[PBEsol on r2SCAN+rVV10 geometries] shorted capacitor of monoclinic (P21/c) HfO2 (001) between O-ended IrO2(100) electrodes, 8 cation planes thick, clamped to the polar phase's lattice, twofold axis a along the polar phase's long axis, rutile IrO2 strained to fit the film, abrupt single-domain model (remark: not checked against measurements; the electrode is strained by up to 5.1%; an electrode reconstructed): magnitude of the out-of-plane electric field in the film = 1.5 MV/cm
[r2SCAN+rVV10] a shorted capacitor of tetragonal (P4mm) BaTiO3 (001) on SrO-ended SrRuO3(001) and under Pt(001), 17 cation planes thick, ending in TiO2, cubic perovskite SrRuO3 and fcc Pt strained to fit the film, abrupt single-domain model, polarized away from the top interface (remark: not checked against measurements; sensitive to spin; a band edge is near the Fermi level in r2SCAN+rVV10, so carriers may spill into the film): out-of-plane electric field E_film (negative if opposed to the polarization P) = -0.6 MV/cm
[PBEsol on r2SCAN+rVV10 geometries] zero-bias MIM junction of FE ZrO2(001) (Pca2_1) with Mo(110) on both sides, 8 cation planes thick, bcc Mo strained to fit the film, abrupt single-domain model, polarization counted from cubic fluorite, with 1 O removed for each outermost cation at its top interface, polarized toward the top interface (remark: not checked against measurements): out-of-plane electric field E_film (negative if opposed to the polarization P) = -4.2 MV/cm
[LDA on r2SCAN+rVV10 geometries] short-circuited metal-ferroelectric-metal capacitor with (001)-oriented Pca21 ZrO2 and CoAl(110) electrodes, 8 cation layers thick, CsCl-type CoAl strained to match the film, abrupt interfaces, single domain, polarization referenced to cubic fluorite (remark: not checked against measurements; the electrode is strained by up to 6.5%; sensitive to spin): out-of-plane electric field E_film (negative if opposed to the polarization P) = 6.0 MV/cm